Crystal	Space group	Functional	Result
CrC	Fm3̄m, cubic	PET-OMat-S (machine-learned potential)	Voigt–Reuss–Hill shear modulus 178.3 GPa; E_Hill 442.9 GPa; c11 587.9 GPa; c12 134.3 GPa; c44 151.8 GPa; Poisson's ratio (Voigt–Reuss–Hill average) 0.241
Ta₅NbC₆	Cmmm, orthorhombic	MACE-MPA-0 (machine-learned potential)	Voigt–Reuss–Hill shear modulus 210.6 GPa; E_Hill 532.7 GPa
B₂CS	R3m, rhombohedral	PET-MAD-S 1.6 (machine-learned potential)	Voigt–Reuss–Hill shear modulus 167.1 GPa; E_Hill 379.9 GPa; c11 537.5 GPa; c12 82.88 GPa; c13 60.31 GPa; c33 223.4 GPa
NbSiC2	P3m1	PET-OMat-S (machine-learned potential)	Voigt–Reuss–Hill shear modulus 55.87 GPa; E_Hill 152.3 GPa; c11 313.4 GPa; c12 111.2 GPa; c13 109.7 GPa; c33 387.6 GPa